Calculated properties

compound; case; functional; remark; result
amorphous In-Ga oxide (In:Ga = 1:2); In atom (bonded to 6 O at 2.07 to 2.50 Å), defect-free, quenched sample 3; DFT-r2SCAN; "such values missed their lab check, which had only other elements; a learned potential made the glass"; "quadrupole coupling C_Q of ¹¹⁵In -262 MHz; field-gradient asymmetry η 0.58"
amorphous indium-gallium oxide (1:1 In:Ga); "In atom (with a share of the trapped electrons; neighbours O at 2.15, 2.18, 2.20 and 2.47 Å; nearest metal Ga at 2.70 Å; 2.86 Å from the defect) at interstitial H (charge -1; as a hydroxyl; nearest metals Ga at 2.3 Å, Ga at 2.5 Å, In at 2.6 Å, Ga at 2.6 Å and In at 2.9 Å)"; DFT-r2SCAN; "such values missed their lab check, which had only other elements; a learned potential made the glass; metals trap two of the electrons, and in HSE06 such forms are almost never as stable as charge +1; includes a lasting rearrangement of the glass; the sign means little, as η is near 1"; "quadrupole coupling C_Q of ¹¹⁵In 230 MHz; field-gradient asymmetry η 0.92"
amorphous InGaZnO_x (In/Ga/Zn molar ratio 3/1/1); "In atom (bonded to 6 O; 2.63 Å from the defect) at interstitial H (charge +1; as a hydroxyl; nearest metals In at 2.5 Å, Ga at 2.6 Å, Zn at 2.6 Å, In at 2.6 Å and In at 2.7 Å)"; LAK on r2SCAN geometries; "such values missed their lab check, which had only other elements; a learned potential made the glass"; quadrupole coupling C_Q of ¹¹⁵In -248 MHz
amorphous indium-zinc oxide (5:1 In:Zn); "In atom (bonded to 6 O; 3.26 Å from the defect) at an O vacancy with one H 2.8 Å away (charge -1; as H on metal; the missing O was bonded to 3 In; the metals nearest to the vacant site are In at 1.5 Å, In at 1.9 Å, In at 2.3 Å, In at 2.8 Å and In at 3.4 Å)"; LAK on r2SCAN geometries; "such values missed their lab check, which had only other elements; a learned potential made the glass; metals trap two of the electrons, and in HSE06 such forms are almost never as stable as charge +1"; quadrupole coupling C_Q of ¹¹⁵In 207 MHz